Computed values

crystal	case	method	remark	height of the monolayer's topmost atom above that of the uncoated surface, excluding hydrogen atoms [angstrom]
bare Pd(111)	ordered monolayer of the carboxylic acid C11H5F17O2 (R-COOH → RCOO* + ½ H2, R = 1H,1H,2H,2H-perfluorodecyl), 2.54 molecules per nm², 1 per cell	rev-vdW-DF2	this kind of calculation missed its lab check; r2SCAN+rVV10's magnetism here may be an artefact; without spin, though the layer may be magnetic	11.6
pristine Ir(111)	ordered monolayer of the phosphonic acid C12H24F3O3P (R-PO(OH)2 → RPO3H* + ½ H2, R = 12,12,12-trifluorododecyl), 4.49 × 10¹⁴ molecules/cm², 2 per cell	rev-vdW-DF2	this kind of calculation missed its lab check	16.7
bare monoclinic ZrO2(-111) substrate	ordered monolayer of the alcohol C10H5F17O (R-OH → RO* + H*, R = 1H,1H,2H,2H-perfluorodecyl, H* on a surface anion), 3.38 × 10¹⁴ molecules/cm², 3 per cell	rev-vdW-DF2	this kind of calculation missed its lab check; protons moved, so the layer isn't quite the equation's product	12.3
bare (100) surface of TiN	ordered monolayer of the alcohol C12H26O (R-OH → RO* + ½ H2, R = dodecyl), 4.48 × 10¹⁴ molecules/cm², 2 per cell	rev-vdW-DF2	this kind of calculation missed its lab check	13.8
bare (100) surface of MgO	ordered monolayer of C6H6O (R-OH → RO* + H*, R = phenyl, H* on a surface anion), 3.79 × 10¹⁴ molecules/cm², 2 per cell	rev-vdW-DF2	this kind of calculation missed its lab check; protons moved, so the layer isn't quite the equation's product	4.9
pristine Co(0001)	ordered monolayer of the thiol C6H5F9S (R-SH → RS* + ½ H2, R = 1H,1H,2H,2H-perfluorohexyl), 2.72 × 10¹⁴ molecules/cm², 1 per cell	rev-vdW-DF2	this kind of calculation missed its lab check	8.5
bare (110) surface of RuAl	ordered monolayer of the alcohol C12H26O (R-OH → RO* + ½ H2, R = dodecyl), 5.32 × 10¹⁴ molecules/cm², 2 per cell	rev-vdW-DF2	this kind of calculation missed its lab check; r2SCAN+rVV10's magnetism here may be an artefact	15.3
Si(111):H (1 H per topmost Si)	ordered monolayer of the alkene C13H27N (Si-H* + R-CH=CH2 → Si-CH2CH2R*, R = 11-aminoundecyl), 3.91 × 10¹⁴ molecules/cm², 2 per cell	rev-vdW-DF2	this kind of calculation missed its lab check	12.3